DFT results

r²SCAN predicts that PaSe (protactinium selenide) (space group C2/m) has a maximum magnetic moment on an individual atom of 1.12 Bohr magnetons, a magnetization of 0.00 T and a magnitude of the spin polarization at the Fermi level of 0.0 %.
r²SCAN+U predicts that Li$_2$VO$_3$ (lithium vanadium oxide) (space group C2/c) (remark: the magnetic order is undecided) has a maximum magnetic moment on an individual atom of 0.73 Bohr magnetons, a magnetization of 0.19 T and an energy of the lowest non-ferromagnetic order relative to the ferromagnetic state of 0.0 meV per magnetic atom.
r²SCAN gives Mg3VPt4 (space group I4/mmm) a maximum magnetic moment on an individual atom of 2.07 Bohr magnetons and a magnitude of the spin polarization at the Fermi level of 44 %.
r²SCAN predicts that Rh$_2$Pd$_4$H (rhodium palladium hydride) (space group P$\bar{3}$m1) (remark: the magnetic order is undecided) has a maximum magnetic moment on an individual atom of 0.76 Bohr magnetons, a magnetization of 0.43 T, a magnitude of the spin polarization at the Fermi level of 27 % and an energy of the lowest non-ferromagnetic order relative to the ferromagnetic state of 3.2 meV per magnetic atom.
r²SCAN gives Er7Ni2Te2 (space group Imm2) (remark: 4f moments left out) a maximum magnetic moment on an individual atom of 0.03 Bohr magnetons, a magnetization of 0.02 T and a magnitude of the spin polarization at the Fermi level of 8 %.
r²SCAN+rVV10 predicts that Sr$_2$Pt$_2$I (strontium platinum iodide) (space group P6$_3$/mmc) (remark: the magnetic order is undecided) has a maximum magnetic moment on an individual atom of 0.20 Bohr magnetons, a magnetization of 0.03 T, a magnitude of the spin polarization at the Fermi level of 12 % and an energy of the lowest non-ferromagnetic order relative to the ferromagnetic state of 0.0 meV per magnetic atom.
r²SCAN gives Lu$_3$MnPd$_8$Sn$_4$ intermetallic (space group Pm$\bar{3}$m) a maximum magnetic moment on an individual atom of 4.20 Bohr magnetons, a magnetization of 0.17 T, a magnitude of the spin polarization at the Fermi level of 2 % and an energy of the lowest non-ferromagnetic order relative to the ferromagnetic state of 11 meV per magnetic atom.
r²SCAN gives MgMnHf$_2$N$_4$ (magnesium manganese hafnium nitride) (space group I$\bar{4}$m2) a maximum magnetic moment on an individual atom of 3.88 Bohr magnetons, a magnetization of 0.58 T, a magnitude of the spin polarization at the Fermi level of 17 % and an energy of the lowest non-ferromagnetic order relative to the ferromagnetic state of 21.7 meV per magnetic atom.